Calculated properties

1. Ba$_2$CuSb$_2$ in C2/m: r2SCAN+rVV10 elastic modulus c$_{11}$ 73.4 GPa, elastic modulus c$_{12}$ 20.7 GPa, elastic modulus c$_{13}$ 25.0 GPa, elastic modulus c$_{22}$ 87.6 GPa, elastic modulus c$_{23}$ 25.3 GPa, elastic modulus c$_{33}$ 73.7 GPa
2. Tl$_2$Fe$_2$Br$_7$ in Cm: r2SCAN+U+rVV10 shifted to the HSE06 gap index of refraction at 589 nm approximately perpendicular to the bc-plane 2.07, index of refraction at 589 nm for light polarized 6° from the c-axis 2.08, index of refraction for b-polarized light (589 nm) 2.09
3. V$_4$CoPt$_5$ in Pmmm: r2SCAN meta-GGA magnetic moment 0.00 μB per atom
4. Ta$_5$Ga$_2$Sb in Fmmm: r2SCAN meta-GGA nearest-neighbour Ta–Ta distance 2.55 Å, nearest-neighbour Ga–Ga distance 2.58 Å, d$_{NN}$(Ta–Ga) 2.67 Å, d$_{NN}$(Ta–Sb) 2.80 Å